Computed values

| formula | case | method | remark | net Pt growth per cycle (200 °C) [atoms/nm²] | net Pt growth per cycle (300 °C) [atoms/nm²] | net Pt growth per cycle (400 °C) [atoms/nm²] |
|---|---|---|---|---|---|---|
| thermal ALD of Pt on Pt(111) from Pt(CH3)2(cod), then O3, then H2 | doses: 10 Pa for 2 s then 100 Pa for 10 s then 100 Pa for 10 s, with 5 s purges, cod: 1,5-cyclooctadiene | a mean-field microkinetic model on rev-vdW-DF2 (worse than guessing on published processes) | this model missed its lab check; the precursor already loosens a ligand as it lands; the model has no sink for the precursor's carbon, so any that stays limits growth; self-limited growth | 1.4 | 2.4 | 2.4 |